We ran r2SCAN on Fr₃LaSb₂O₆ in P-3m1 and found that its r²SCAN bandgap excluding SOC is 3.36 eV. We ran r2SCAN on ZrSe₂IBr in P-1 and found that its r²SCAN bandgap excluding SOC is 1.41 eV. We ran r2SCAN on CH₆GeI₃N₃ in P2₁/c and found that its r²SCAN bandgap excluding SOC is 2.85 eV. We ran r2SCAN on Pb₅Ti₅O₁₄ in P1 and found that its r²SCAN bandgap excluding SOC is 0.68 eV. When AgBi₃O₆ in P2₁/c is calculated with r2SCAN, the r²SCAN bandgap excluding SOC is 1.30 eV. We ran r2SCAN on C₁₀H₉N₃O₄ in P-1 and found that its r²SCAN bandgap excluding SOC is 2.39 eV. We ran r2SCAN on KBiSn₂F₈ in P2/m and found that its r²SCAN bandgap excluding SOC is 3.40 eV. We ran r2SCAN on Tl₂BaNb₂O₇ in C2/m and found that its r²SCAN bandgap excluding SOC is 1.95 eV. When MgTiIrIn in F-43m is calculated with r2SCAN, the r²SCAN bandgap excluding SOC is 0.99 eV. When BaAgNbS₄ in P2₁/m is calculated with r2SCAN, the r²SCAN bandgap excluding SOC is 2.00 eV. We ran r2SCAN on SrPdF₆ in R-3 and found that its r²SCAN bandgap excluding SOC is 2.72 eV. When TlSeO₂F in P2₁/m is calculated with r2SCAN, the r²SCAN bandgap excluding SOC is 2.99 eV.